DFT results

When the (10-10) NbFeB surface (space group P-62m) is calculated with r2SCAN, the E_surf is 3.38 J/m².